Simulation summary

Task: estimate the PET-MAD-S 1.6 (machine-learned potential) result for SiGe [Amm2] (+2.4% biaxial strain parallel to (100)).
Answer: strain energy 12.75 meV per atom and mean in-plane stress σ∥ (positive = tensile) 3.817 GPa

Q: What does PBE give for FeCo3 [P4/mmm] (remark: not the ground state)?
A: The formation enthalpy is 0.10 eV/atom.

Q: What does PET-OMAD-S (machine-learned potential) give for ScNbVMo [Pm] (+1.5% uniaxial strain along [100])?
A: The cell volume per atom is 16.5 A^3/atom.

Task: estimate the rev-vdW-DF2 result for MoMnAs2Cl2 [Cm] ((001)-plane biaxial strain: +2.4%, cell clamped out of plane).
Answer: magnetic moment per atom 0.41 Bohr magnetons per atom